Simulation summary

Crystal & Case & Functional & Remark & Fermi-level-referenced band shift from the defect at cation plane 7 [eV] & Fermi-level-referenced band shift from the defect at cation plane 8 [eV] \\
\hline
a shorted capacitor of wurtzite Al0.67Sc0.33N (0001) between Mo(110) electrodes & 8 cation planes thick, ordered alloy with zigzag chains of the rarer cation, bcc Mo strained to fit the film, abrupt single-domain model, polarized from bottom to top, with one N vacancy in the layer of cation plane 2 from the bottom, one per 83 Å², neutral cell, planes counted from the interface that the polarization points away from & r2SCAN+rVV10 & not checked against measurements & -0.01 & 0.00 \\